Calculated properties

Task: estimate the B2GP-PLYP-D3(BJ)//ωB97X-D3(BJ) result for the gas-phase dissociative electron attachment e⁻ + SiCpCl3 → SiCl3⁻ + Cp (remark: not checked against measurements).
Answer: thermochemical threshold E$_{th}$(0 K) 0.39 eV

Task: estimate the PBE0-D3(BJ)//ωB97X-D3(BJ) result for the gas-phase dissociative ionization e⁻ + Hdmpd → CH3C(CH)CH3⁺ (rearranged) + CH3CCH2 + 2 e⁻ (parent molecule: 2,4-dimethyl-1,3-pentadiene).
Answer: thermochemical threshold E$_{th}$(0 K) 11.66 eV

Q: What does CCSD(T)//ωB97X-D3(BJ) give for the WClBr⁻ + Br dissociation channel of electron attachment to an isolated WClBr$_2$ molecule (remark: not checked against measurements; a ground state's spin is unsure)?
A: The thermochemical threshold E$_{th}$(0 K) is 1.77 eV.

Task: estimate the r2SCAN-D4//ωB97X-D3(BJ) result for the gas-phase dissociative ionization e⁻ + MoMe(CO)2 → Mo(CO)2 + CH3⁺ + 2 e⁻ (remark: not checked against measurements; a ground state's spin is unsure).
Answer: thermochemical threshold E$_{th}$(0 K) 12.62 eV

Q: What does PBE0-D3(BJ)//ωB97X-D3(BJ) give for the NbOBr⁻ + O dissociation channel of electron attachment to an isolated NbO$_2$Br molecule (remark: not checked against measurements)?
A: The thermochemical threshold E$_{th}$(0 K) is 4.77 eV.

Q: What does ωB97M-V//ωB97X-D3(BJ) give for the gas-phase dissociative electron attachment e⁻ + ZnH(tBu) → ZnH + tBu⁻ (remark: not checked against measurements)?
A: The thermochemical threshold E$_{th}$(0 K) is 2.66 eV.

Q: What does r2SCAN-D4//ωB97X-D3(BJ) give for the gas-phase dissociative ionization e⁻ + Mo(EtCp)(CO)(NO) → Mo(EtCp)(NO) + CO⁺ + 2 e⁻ (remark: not checked against measurements; the double hybrid and the other functionals disagree; a ground state's spin is unsure)?
A: The thermochemical threshold E$_{th}$(0 K) is 16.19 eV.

Q: What does r2SCAN-D4//ωB97X-D3(BJ) give for the gas-phase dissociative ionization e⁻ + RhMeF → RhF⁺ + CH3 + 2 e⁻ (remark: not checked against measurements)?
A: The thermochemical threshold E$_{th}$(0 K) is 11.28 eV.

Task: estimate the r2SCAN-D4//ωB97X-D3(BJ) result for the gas-phase dissociative electron attachment e⁻ + RhMe2 → RhMe⁻ + CH3 (remark: not checked against measurements).
Answer: thermochemical threshold E$_{th}$(0 K) 1.42 eV

Q: What does PBE0-D3(BJ)//ωB97X-D3(BJ) give for the Ni(NH$_2$)⁻ + Cl dissociation channel of electron attachment to an isolated NiCl(NH$_2$) molecule (remark: not checked against measurements; a ground state's spin is unsure)?
A: The thermochemical threshold E$_{th}$(0 K) is 3.49 eV.

Q: What does r2SCAN-D4//ωB97X-D3(BJ) give for the gas-phase dissociative ionization e⁻ + Ru(allyl)Br(CO)2 → RuBr(CO)2⁺ + allyl + 2 e⁻ (remark: not checked against measurements)?
A: The thermochemical threshold E$_{th}$(0 K) is 10.93 eV.

Q: What does CCSD(T)//ωB97X-D3(BJ) give for dissociative ionization of gaseous Bi(NH$_2$)$_3$ to Bi(NH$_2$)$_2$⁺ + NH$_2$ + 2e⁻ by electron impact (remark: not checked against measurements)?
A: The thermochemical threshold E$_{th}$(0 K) is 9.06 eV.

Q: What does CCSD(T)//ωB97X-D3(BJ) give for the fragmentation of gaseous C$_2$H$_5$F into CH$_2$F and CH$_3$⁻ upon electron capture (parent molecule: fluoroethane) (remark: not checked against measurements)?
A: The thermochemical threshold E$_{th}$(0 K) is 3.85 eV.

Q: What does PBE0-D3(BJ)//ωB97X-D3(BJ) give for the gas-phase dissociative ionization e⁻ + InH(NEtMe) → In(NEtMe)⁺ + H + 2 e⁻ (remark: not checked against measurements)?
A: The thermochemical threshold E$_{th}$(0 K) is 7.74 eV.

Task: estimate the B2GP-PLYP-D3(BJ)//ωB97X-D3(BJ) result for the gas-phase dissociative ionization e⁻ + GaMeF → GaMe + F⁺ + 2 e⁻ (remark: not checked against measurements).
Answer: thermochemical threshold E$_{th}$(0 K) 21.42 eV

Q: What does PBE0-D3(BJ)//ωB97X-D3(BJ) give for the MoCl(OH)⁻ + Cl dissociation channel of electron attachment to an isolated MoCl$_2$(OH) molecule (remark: not checked against measurements)?
A: The thermochemical threshold E$_{th}$(0 K) is 2.67 eV.

Task: estimate the ωB97M-V//ωB97X-D3(BJ) result for the gas-phase dissociative electron attachment e⁻ + HfCpF → HfCp⁻ + F (remark: not checked against measurements; spin-contaminated).
Answer: thermochemical threshold E$_{th}$(0 K) 6.70 eV

Q: What does CCSD(T)//ωB97X-D3(BJ) give for electron-impact polar dissociation of PtF gas to F⁻ + Pt⁺ (remark: not checked against measurements; includes a large, rough spin-orbit shift)?
A: The thermochemical threshold E$_{th}$(0 K) is 8.97 eV.

Q: What does CCSD(T)//ωB97X-D3(BJ) give for the gas-phase dissociative electron attachment e⁻ + YH(OMe)2 → Y(OMe)2⁻ + H (remark: not checked against measurements)?
A: The thermochemical threshold E$_{th}$(0 K) is 1.99 eV.

Task: estimate the ωB97M-V//ωB97X-D3(BJ) result for the gas-phase dissociative ionization e⁻ + LaH2(OH) → LaH(OH)⁺ + H + 2 e⁻ (remark: not checked against measurements).
Answer: thermochemical threshold E$_{th}$(0 K) 8.13 eV

Q: What does B2GP-PLYP-D3(BJ)//ωB97X-D3(BJ) give for dissociative electron attachment to gas-phase CH$_2$=NH forming H$_2$CN⁻ + H (parent molecule: methanimine) (remark: not checked against measurements)?
A: The thermochemical threshold E$_{th}$(0 K) is 3.16 eV.

Task: estimate the r2SCAN-D4//ωB97X-D3(BJ) result for the gas-phase dissociative ionization e⁻ + SnHMe3 → SnHMe2 + CH3⁺ + 2 e⁻ (remark: not checked against measurements).
Answer: thermochemical threshold E$_{th}$(0 K) 12.83 eV

Task: estimate the B2GP-PLYP-D3(BJ)//ωB97X-D3(BJ) result for the gas-phase ion-pair formation e⁻ + SiH2MeCl → SiHMeCl⁺ + H⁻ + e⁻ (remark: not checked against measurements).
Answer: thermochemical threshold E$_{th}$(0 K) 10.53 eV

Q: What does ωB97M-V//ωB97X-D3(BJ) give for the gas-phase dissociative ionization e⁻ + AlMe(SiH3) → AlMe + SiH3⁺ + 2 e⁻ (remark: not checked against measurements)?
A: The thermochemical threshold E$_{th}$(0 K) is 9.29 eV.

Task: estimate the PBE0-D3(BJ)//ωB97X-D3(BJ) result for the gas-phase ion-pair formation e⁻ + InCl2(OPh) → InCl2⁻ + OPh⁺ + e⁻ (remark: not checked against measurements).
Answer: thermochemical threshold E$_{th}$(0 K) 7.55 eV

Q: What does CCSD(T)//ωB97X-D3(BJ) give for the gas-phase dissociative ionization e⁻ + BMe(PH3) → B(PH3) + CH3⁺ + 2 e⁻ (remark: not checked against measurements; a ground state's spin is unsure)?
A: The thermochemical threshold E$_{th}$(0 K) is 13.32 eV.

Q: What does ωB97M-V//ωB97X-D3(BJ) give for the gas-phase dissociative ionization e⁻ + AlMe(OtBu) → Al(OtBu) + CH3⁺ + 2 e⁻ (remark: not checked against measurements)?
A: The thermochemical threshold E$_{th}$(0 K) is 10.97 eV.

Task: estimate the r2SCAN-D4//ωB97X-D3(BJ) result for the gas-phase dissociative ionization e⁻ + Mg(thd) → Mg + thd⁺ (rearranged) + 2 e⁻ (thd: 2,2,6,6-tetramethyl-3,5-heptanedionato) (remark: not checked against measurements).
Answer: thermochemical threshold E$_{th}$(0 K) 9.71 eV

Q: What does CCSD(T)//ωB97X-D3(BJ) give for the gas-phase dissociative electron attachment e⁻ + GaMe2(CF3) → GaMe2 + CF3⁻ (remark: not checked against measurements)?
A: The thermochemical threshold E$_{th}$(0 K) is 1.60 eV.

Q: What does ωB97M-V//ωB97X-D3(BJ) give for the gas-phase dissociative electron attachment e⁻ + WOCl4(OMe2) → WCl4(OMe2)⁻ + O (remark: not checked against measurements)?
A: The thermochemical threshold E$_{th}$(0 K) is 3.64 eV.

Task: estimate the B2GP-PLYP-D3(BJ)//ωB97X-D3(BJ) result for the gas-phase dissociative electron attachment e⁻ + Mo(NtBu)2(NH2)2 → Mo(NtBu)(NH2)2 + NtBu⁻ (remark: not checked against measurements; a ground state's spin is unsure).
Answer: thermochemical threshold E$_{th}$(0 K) 5.10 eV

Q: What does ωB97M-V//ωB97X-D3(BJ) give for the ionizing electron–InH(OH) collision producing InH + OH⁺ + 2e in the gas phase (remark: not checked against measurements)?
A: The thermochemical threshold E$_{th}$(0 K) is 15.39 eV.